First-principles data

1. BAs (F-43m) with a substitutional silicon concentration of 1.1×10²¹ cm⁻³ (3.12% of the arsenic sublattice), periodic dopants in charge state q = 0, undoped lattice parameters from r2SCAN, w/o SOC: r²SCAN (remark: not checked against measurements) Fermi level position below the valence band maximum of the undoped host at the same hole concentration with a jellium background 0.390 eV
2. amorphous InGaZnO4 surface with 6.9 OH groups per nm², gain peak (mostly the antisymmetric Si-H stretch of SiH2 bonded to two O) in the infrared difference spectrum (after less before, reacting groups only, field normal to the surface, 20 cm-1 line width) of the step O-SiH2(NEt2)* + H2O → O-SiH2(OH)* + HNEt2 (earlier: SiH2(NEt2)2 binds at O-H and loses NEt2 as HNEt2), simulation cell of 1.2 nm²: r2SCAN+rVV10 (remark: such values missed their lab check in r2SCAN+rVV10; one small patch, and a learned potential made the glass; the product may have lower forms) vibrational frequency in the harmonic approximation 2114 cm-1
3. bixbyite indium oxide [Ia-3, cubic], Al replacing In neighboring Mo replacing In, charge +1, spin 1, on the In site with 6 O at a mean 2.18 Å and the In site with 6 O at a mean 2.19 Å, about C1 symmetry, nucleus: In with 6 O at 2.16 to 2.28 Å, 3.38 Å from the atom with the most spin: HSE06 (remark: the isotropic part lacks core polarization) ¹¹⁵In hyperfine A-tensor eigenvalue with the smallest absolute value 113 MHz, indium-115 hyperfine tensor eigenvalue with the second-largest absolute value 114 MHz, ¹¹⁵In hyperfine A-tensor eigenvalue with the largest absolute value 119 MHz
4. rhombohedral LaAlO3 [R-3c], N on O's site, net spin 0 μB at charge +3 and 1 μB at charge +2, in a metastable form at charge +3: r²SCAN (remark: one charge is never the lowest (negative U); one charge would lose its carrier to a band; one vibration describes it poorly; from an extrapolated curve; such barriers missed their lab check, and real ones can be far lower) classical electron-capture energy barrier from the crossing of the configuration-coordinate curves, initial charge +3 0.00 eV, classical hole capture barrier at charge +2 from the configuration coordinate diagram 0.65 eV
5. trimolybdenum silicide [Pm-3n, cubic], Al diffusion via vacancies, on the Mo sublattice, in a pair with one Mo vacancy: optB86b-vdW on r2SCAN geometries (remark: the same calculation in r2SCAN missed its lab check; an upper bound) activation energy of diffusion at a fixed vacancy concentration 1.97 eV
6. adsorbate-free Co(0001), surface Co atom (bonded to 9 Co, and to N and C of the adsorbate; 0.2 Å above the adsorbate-free surface's top heavy atom) beside the adsorbed product of the step NMe2* → MeN=CH2* + H* (earlier: NMe2 is adsorbed alone), surface coverage 1.19 nm⁻²: PBEsol ΔSCF on r2SCAN+rVV10 geometries (remark: its lab check passed, but had no case like this; its calibration, in a metal, may not carry over; the product may have lower forms; about the mean of a spin-split line) Co 2p3/2 BE (vs. EF, one-point calibration to experiment) 778.39 eV
7. germanium [Fd-3m, cubic], ordered alloy with boron at a site fraction x = 1/16 on the germanium sublattice, modeled as electrically neutral Ge15B in a F-43m cell: r²SCAN (remark: good to about 1 Å³) ΔV per B atom vs. the undoped host -21.5 Å^3
8. regular Si-Si bond near the SiO2/relaxed Si0.25Ge0.75(001) interface, 0.7 Å into the Si0.25Ge0.75 from interface 2, total charge 0, reaction: Si-Si + H2O → Si-OH + H-Si: r²SCAN (remark: one path at one site in one model; the bonds that change differ from those named; the reactants have a lower arrangement; only H's modes are counted; not checked against measurements) ΔE_ZPE‡ (forward, H) -0.178 eV, zero-point correction to the forward migration or reaction barrier for ²H -0.126 eV, zero-point correction to the reverse barrier with hydrogen -0.064 eV, ΔZPE of the reverse barrier with deuterium -0.045 eV, reaction ZPE change, products minus reactants, with ¹H -0.114 eV, ZPE correction to the reaction energy (D) -0.081 eV